rocksalt lead selenide(001) (Fm-3m), thickness t = 15.3 Å; GGA-PBEsol; CBM depth below vacuum: 3.86 eV [experiment: PbSe (Fm-3m): electron affinity = 4.2 eV]
wurtzite cadmium selenide(10-10) (P6_3mc), thickness t = 11.2 Å; r²SCAN; CBM depth below vacuum: 4.33 eV [experiment: CdSe (wurtzite, P63mc): electron affinity = 4.95 eV (300 K)]